Simulation summary

| Compound | System | Functional | Remark | Et − Ev (+2/0), 4H-SiC [eV] |
|---|---|---|---|---|
| O vacancy near the interface of nitrided SiO2 on 4H-SiC(11-20) | at a depth of 0.6 Å in amorphous SiO2 from interface 1, 2-fold coordinated by Si | HISS | one site in one model; the same calculation in HSE06 missed its lab check | 0.51 |